First-principles data

monoclinic hafnium(IV) oxide, O self-interstitial adjacent to Ti substituting for Hf (O<sub>i</sub>–Ti<sub>Hf</sub>), charge +1, spin 1/2, about C1 symmetry, nucleus: Ti with 7 O at 1.88 to 2.28 Å, part of the defect, 2.96 Å from the atom with the most spin / PBEsol on HSE06 geometries (remark: not checked against measurements) / e²qQ/h of ⁴⁷Ti: 10.5 MHz
otherwise hydrogen-terminated Si(111) surface, reaction Si3H8(g) → Si2H5* + SiH3* (dissociative adsorption) at two neighbouring top atoms (bare Si and bare Si), slab model with a 1.15 nm² lateral cell / HSE06-D3(BJ)//r²SCAN+rVV10 (remark: r2SCAN+rVV10 missed its lab check on barriers; a lower path may exist) / transition-state energy relative to the adsorbed state: 0.56 eV / ΔE<sub>TS</sub> with reactants at infinite separation as reference: -0.07 eV / reverse barrier: 3.07 eV / max(E<sub>j</sub> − E<sub>i</sub>) over all states i and later states j of the reaction path: 0.56 eV
GaN with SiO<sub>2</sub> films on its polar faces, N atom (bonded to 4 Ga at 1.89 to 2.01 Å; 2.8 Å from the defect's centre; 1.4 Å into the GaN from the interface at the Ga face (0001) of GaN) at an O vacancy with added F (charge 0; spin moment 1 μB; 1.0 Å into the amorphous SiO2 from the interface at the Ga face (0001) of GaN) in a stack / PBEsol ΔSCF on HSE06 geometries (remark: atoms' shifts narrowly missed their lab check; one small model of the interface) / N 1s binding-energy shift excluding final-state screening, vs. the same atom with no defect: 0.35 eV / final-state term of ΔE<sub>B</sub>(N 1s) relative to the same atom in the defect-free model: -0.16 eV
reaction AlH3(N(CH3)3)* → AlH2(N(CH3)3)* + H* on Al-terminated Al3Ta(110) precovered with 17.2 Al per nm², slab area 1.4 × 10⁻¹⁴ cm² per cell / rev-vdW-DF2 (remark: this method missed its lab check on clean surfaces' barriers) / E<sub>a</sub> from the adsorbed reactant: 0.31 eV / transition-state energy relative to the gas-phase reactant: -0.48 eV